[r2SCAN meta-GGA] amorphous Ga-Zn oxide (Ga:Zn = 1:5), Zn atom (bonded to 3 O; 2.42 Å from the defect) at interstitial H (charge -1; as a hydroxyl; nearest metals Zn at 2.3 Å, Zn at 2.3 Å, Zn at 2.4 Å, Zn at 2.4 Å and Zn at 2.5 Å) (remark: such values missed their lab check; a learned potential made the glass; it may ionize in a larger cell; metals trap two of the electrons, and in HSE06 such forms are almost never as stable as charge +1; includes a lasting rearrangement of the glass): C_Q (e²qQ/h) of ⁶⁷Zn = -22.3 MHz, asymmetry ηQ of the quadrupole coupling tensor = 0.46